Q: What does MACE-MPA-0 (machine-learned potential) give for LuHfPd2 [Pm]?
A: The enthalpy of mixing ΔH_mix from the Cmcm end members LuPd and HfPd is 42.11 meV atom⁻¹.